Calculated properties

Q: What does r2SCAN on HSE06 geometries give for B on Si's site next to Se on Si's site in diamond cubic Si (Fd-3m) (charge 0, spin 1/2, about Cs symmetry, nucleus: Se with 1 B at 2.38 Å and 3 Si at 2.51 to 2.54 Å, part of the defect, 2.53 Å from the atom with the most spin) (remark: probably depends on the cell's size; the isotropic part lacks core polarization; in a test radical the isotropic part was over 25% off the all-electron value)?
A: The isotropic ⁷⁷Se hyperfine coupling a is 1472 MHz and the axial ⁷⁷Se hyperfine coupling b (A∥ = a + 2b) is 0.79 MHz.